Task: estimate the MACE-MPA-0+D3(BJ) (machine-learned potential) result for Mg4HgSeTe4 (Imm2).
Answer: volume 32.2 Å³ per atom

Q: What does r²SCAN give for ordered Hf0.5Ti0.5Si2 (No. 51)?
A: The volume is 15.2 Å³ per atom.